First-principles data

When the gas-phase reaction Mo(OEt)6 → Mo(OH)(OEt)5 + C2H4 is calculated with PBE0-D3(BJ), the imaginary frequency of the transition state (absolute value) is 1403 cm^-1, the C···H separation in the TS structure for the bond undergoing scission is 1.269 Å, the O···C separation in the TS structure for the bond undergoing scission is 2.106 Å and the d(O-H) of the forming bond in the transition state is 1.450 Å.
We ran DD-PBE0 on low-density amorphous InGaZnO4 (mass density 5.24 g/cm³) containing an O_i defect (at a site where it rests at charge 0 as a peroxide ion, with O bonded to Ga at 1.93 Å, In at 2.28 Å, and O bonded to Zn at 1.96 Å, In at 2.22 Å, Fermi level at the conduction band minimum, against ½O2) (remark: a learned potential made the glass; not checked against measurements, and a related check on crystals missed; one site in one model) and found that its formation energy in charge state 0 is 1.12 eV and its formation energy in charge state -2 is -1.65 eV.
When O on N's site in a stack of amorphous HfO2 between TaN(001) electrodes (in the electrode's outer plane at interface 1, at a site bonded to 1 Hf + 5 Ta, 8.0×10¹³ per cm²) is calculated with PBEsol (remark: one site in one model; not checked against measurements), the defect formation energy at the electrode Fermi level, referenced to O2 and N2 molecules is -0.83 eV.
When the reaction Hf(MeCp)2Me(OMe) → C14H19HfO* + H* (by C-H scission; Hf(MeCp)2Me(OMe) = methoxo(methyl)bis(methylcyclopentadienyl)hafnium) at a full inhibitor layer of 3-hexyne (bound by hexyne → C6H9* + ½ H2; 3.2 per nm²) on clean Ru(0001) (1.57 nm² slab cell, gas phase at 10 Pa) is calculated with transition-state theory on optB88-vdW//r²SCAN+rVV10 (remark: not checked against measurements; a product has no bond to the surface, and might desorb; assumes that the H is carried off; with estimated vibrations), the common logarithm of the net per-site reaction rate in s⁻¹ at 150 °C, competition from other reactions ignored is -18.2, the common logarithm of the net per-site reaction rate in s⁻¹ at 250 °C, competition from other reactions ignored is -15.6 and the common logarithm of the net per-site reaction rate in s⁻¹ at 350 °C, competition from other reactions ignored is -13.8.
When cerium-doped Hf0.25Zr0.75O2 in the polar Pca2_1 phase, Ce on 6.25% of cation sites (zero external stress, one special quasi-random Zr23Hf7Ce2O64 cell, domain-wall-free switching with interchange of the spacer and polar layers) is calculated with r2SCAN (remark: the same calculation in r2SCAN+rVV10 missed its lab check; another path to the same state is lower; real films switch at far lower fields), the ideal coercive field from the steepest point of the switching energy profile, forward is 12.4 MV/cm and the intrinsic switching field from the maximum slope of the energy path, backward is 12.7 MV/cm.
We ran optB88-vdW//rev-vdW-DF2 on the splitting of surface-bound OH into adsorbed hydrogen and oxygen atoms on Ir(211) (remark: the same calculation in rev-vdW-DF2 missed its lab check) and found that its reaction barrier measured from the adsorbed reactant is 1.01 eV.
We ran r²SCAN ΔSCF on r²SCAN+rVV10 geometries on a C atom (bonded to H, 2 C and Ru, and to Zr of the surface) of intact adsorbed Ru(EtCp)2 on bare monoclinic ZrO2(-111) (coverage 0.75 per nm²) (remark: its lab check passed, but had no case like this) and found that its C 1s XPS binding energy referred to the vacuum level of the surface before adsorption and calibrated to a single measured peak is 289.83 eV.
We ran r²SCAN on r²SCAN+rVV10 geometries on the reaction Si-C + NH3 → Si-NH2 + H-C of one molecule with one Si-C bond in amorphous SiOCN with 11 at.% H (Si40O40N18C10H14 model) (single representative site, bond length 1.88 Å, nearest neighbors 2 O, 1 N and 1 C for the attacked Si and 2 H and 2 Si for the leaving C, whose other bonds lie at 106°, 106° and 129° to the breaking bond) (remark: the same calculation in r2SCAN+rVV10 missed its lab check on reaction energies; the glass is a bond-switching model) and found that its reaction energy relative to the gas-phase molecule and the pristine glass (negative = exothermic) is 1.11 eV.